Computed values

amorphous In-Ga oxide (In:Ga = 2:1), nearest metal to an H on metal at interstitial H (charge -1) / r2SCAN ΔSCF (remark: not checked against measurements; a learned potential made the glass; some sites aren't minima in HSE06; some sites include a lasting rearrangement of the glass; most sites probably have a lower form) / scatter (1σ) of the core-level Ga 2p binding-energy shift (over 11 sites where that is Ga): 0.22 eV